DFT results

H interstitial at Si3N4/polar Al0.25Ga0.75N interfaces, 2.0 Å into the amorphous Si3N4 from interface 2, the N face, (000-1), of Al0.25Ga0.75N against Si3N4, bonded to 1 N at charge +1, bonded to 1 N at charge -1 / HISS (remark: one site in one model; includes a wider rearrangement of the stack; the defect moves or rebonds away from this site; the H stays a proton, with its electrons on the stack's own atoms; not converged with the cell's size; the same calculation in HSE06 missed its lab check) / trap energy ET − EV for the +1/-1 transition, with respect to the Al0.25Ga0.75N valence band 2.73 eV
•N≡Ga3 dangling bond with an added F, near the interface of SiO2 on polar-face Al0.25Ga0.75N, SiO2/Al0.25Ga0.75N interface 2, nitrogen-polar (000-1) orientation of the Al0.25Ga0.75N, 1.1 Å into the Al0.25Ga0.75N / HSE06 hybrid DFT (remark: one site in one model; one charge is only metastable; a lower structure may be missing; the carrier is trapped on other atoms nearby; this method missed its lab check) / trap energy ET − EV for the +2/+1 transition, with respect to the Al0.25Ga0.75N valence band -0.12 eV
H interstitial near where Al2O3 meets the (0001) face of Al0.25Ga0.75N, 2.4 Å into the Al0.25Ga0.75N from interface 2, the N face, (000-1), of Al0.25Ga0.75N against Al2O3, bonded to 1 N at charge +1, bonded to 2 Al + 1 Ga at charge -1 / HSE06 hybrid DFT (remark: one site in one model; a metastable level; this method missed its lab check) / trap energy ET − EV for the 0/-1 transition, with respect to the Al0.25Ga0.75N valence band 1.91 eV / conduction band minimum of Al0.25Ga0.75N minus the (0/-1) charge transition level 1.81 eV / defect level (0/-1) above EV of a-Al2O3 2.94 eV / separation between the amorphous Al2O3 conduction-band edge and the 0/-1 trap level, EC − Et 2.50 eV